Simulation summary

Formula  Symmetry  System  Method  Remark  Specific surface energy [J/m^2]
(001)-oriented Fe2MoB4 surface  Immm  18.7 Å film  CHGNet 0.3.0 (machine-learned potential)  -  1.10
(001)-oriented rock-salt yttrium arsenide surface  -  8.7 Å film  r2SCAN  doubtful: it includes the strain energy of another functional's geometry  0.75
(100)-oriented Ag3Li surface  I4/mmm  7.9 Å film  MACE-MPA-0 (machine-learned potential)  -  0.74
(001)-oriented MnP-type nickel germanide surface  -  8.8 Å film  PBE  -  1.36